We ran SOGGA11 on orthorhombic NiGe (Pnma) (+3.6% shear strain between [100] and [001]) and found that its DOS within ~0.2 eV of E_F is 0.328 states/eV per atom.